According to the study of a defect (r²SCAN, against HSE06's band edges), interstitial N in ZrO2 (space group Pca21) has a mid-gap defect formation energy in the most favourable chemical-potential limit of 5.38 eV and an interstitial formation energy at mid-gap (elemental reference) of 4.35 eV.